Calculated properties

1. Pt₉Ca₂Sr in R3̄m, No. 166: DFT (PBEsol) density of states within about 0.4 eV of the Fermi level 0.574 states/eV per atom
2. PdNi2Ge2 in P1, Au substituting for Pd (12-fold site), 1 in 6: r²SCAN+SOC density of states within about 0.4 eV of the Fermi level 0.412 states/eV per atom